Simulation summary

Within r²SCAN+rVV10, the ligand transfer F* + HCl → Cl* + HF, which hands Cl to a top La atom (originally bonded to 9 F) on LaF3 (0001) (1.33 nm² surface cell) (remark: this method missed its lab check on barriers) is found to have an Ea from the adsorbed state of 0.14 eV, a saddle-point energy relative to the separated reactants of -0.42 eV, a barrier for the reverse step, starting from the adsorbed products of 0.29 eV and a highest overall barrier between any state and a later state, with the desorption step counted of 0.55 eV.
the formation of [Ga(C2H3O2)2(H2O)4]⁺ from [Ga(C2H3O2)(H2O)5]²⁺ and C2H3O2⁻ with release of H2O in aqueous solution (ligand, in any protonation state: acetate) was studied in DLPNO-CCSD(T)/CBS//B3LYP-D4 plus ωB97M-V/SMD solvation with no outer waters (remark: the same calculation in ωB97M-V/SMD missed its lab check; the method's mean absolute error on like measurements is 9.5 log units), where its log10 of the complex formation constant at 25 °C equals 12.5.